Calculated properties

According to DFT (r2SCAN), Ru-99 Mossbauer data on cubic Sr$_2$GaRuO$_6$ [Fm$\bar{3}$m] has an isomer shift against Ru metal (Ru) of 0.03 mm/s, a quadrupole coupling (Ru) of -0.01 mm/s, a field gradient Vzz (Ru) of -0.145 ×10²¹ V/m² and a field gradient's asymmetry (Ru) of 0.00.
At the DFT (r2SCAN) level, Ru-99 Mossbauer data on tetragonal RuIrZn [I4mm] shows an isomer shift against Ru metal (Ru) of -0.20 mm/s, a quadrupole coupling (Ru) of -0.19 mm/s, a field gradient Vzz (Ru) of -2.50 ×10²¹ V/m² and a field gradient's asymmetry (Ru) of 0.00.
According to DFT (r2SCAN), Ru-99 Mossbauer data on orthorhombic TiRuSn [Pnma] has an isomer shift against Ru metal (Ru) of -0.45 mm/s, a quadrupole coupling (Ru) of 0.47 mm/s, a field gradient Vzz (Ru) of 6.00 ×10²¹ V/m² and a field gradient's asymmetry (Ru) of 0.13.
According to DFT (r2SCAN), Ru-99 Mossbauer data on orthorhombic RuSbTe [Pmn2$_1$] has an isomer shift against Ru metal (Ru) of -0.54 mm/s, a quadrupole coupling (Ru) of 0.60 mm/s, a field gradient Vzz (Ru) of 7.74 ×10²¹ V/m² and a field gradient's asymmetry (Ru) of 0.62.
According to DFT (r2SCAN), Ru-99 Mossbauer data on monoclinic Ru$_2$Rh$_3$Pt$_4$ [C2/m] has an isomer shift against Ru metal (Ru) of -0.15 mm/s, a quadrupole coupling (Ru) of -0.06 mm/s, a field gradient Vzz (Ru) of -0.73 ×10²¹ V/m² and a field gradient's asymmetry (Ru) of 0.80.
According to DFT (r2SCAN), Ru-99 Mossbauer data on tetragonal Ti$_3$Ru$_2$Au [P4/mmm] has an isomer shift against Ru metal (Ru) of 0.08 mm/s, a quadrupole coupling (Ru) of 0.14 mm/s, a field gradient Vzz (Ru) of 1.83 ×10²¹ V/m² and a field gradient's asymmetry (Ru) of 0.00.
According to DFT (r2SCAN), the 99Ru Mössbauer spectrum of RuIrGe2 [Pmc21] has an isomer shift against Ru metal (Ru) of -0.58 mm/s, a quadrupole coupling (Ru) of 0.41 mm/s, a field gradient Vzz (Ru) of 5.23 ×10²¹ V/m² and a field gradient's asymmetry (Ru) of 0.82.
According to r²SCAN+rVV10, Ru-99 Mossbauer data on tetragonal EuRuB [P4/nmm] has an isomer shift against Ru metal (Ru) of -0.08 mm/s, a quadrupole coupling (Ru) of 1.32 mm/s, a field gradient Vzz (Ru) of 17.1 ×10²¹ V/m² and a field gradient's asymmetry (Ru) of 0.00.
According to DFT (r2SCAN), Ru-99 Mossbauer data on monoclinic SrRuO$_4$F [C2/m] has an isomer shift against Ru metal (Ru) of 0.73 mm/s, a quadrupole coupling (Ru) of 0.89 mm/s, a field gradient Vzz (Ru) of 11.5 ×10²¹ V/m² and a field gradient's asymmetry (Ru) of 0.21.
At the DFT (r2SCAN) level, Ru-99 Mossbauer data on cubic Ru$_2$HfIn [Fm$\bar{3}$m] shows an isomer shift against Ru metal (Ru) of -0.47 mm/s and a quadrupole coupling (Ru) of 0.00 mm/s.
At the DFT (r2SCAN) level, the 99Ru Mössbauer spectrum of V3Mo2Ru [P4/mmm] shows an isomer shift against Ru metal (Ru) of 0.07 mm/s, a quadrupole coupling (Ru) of -0.38 mm/s, a field gradient Vzz (Ru) of -4.97 ×10²¹ V/m² and a field gradient's asymmetry (Ru) of 0.00.
At the DFT (r2SCAN) level, Ru-99 Mossbauer data on tetragonal La$_4$Co$_3$RuSi$_4$ [P$\bar{4}$m2] shows an isomer shift against Ru metal (Ru) of -0.14 mm/s, a quadrupole coupling (Ru) of 0.10 mm/s, a field gradient Vzz (Ru) of 1.28 ×10²¹ V/m² and a field gradient's asymmetry (Ru) of 0.75.